First-principles data

defect complex V_O + 2 F near the heterointerface of an amorphous Al2O3 film on amorphous SiO2, 1.2 Å into the amorphous Al2O3 from interface 1 by HISS (remark: one site in one model; shallow levels aren't counted; includes a wider rearrangement of the stack) → equilibrium charge state over the entire bandgap of amorphous Al2O3 0.00 e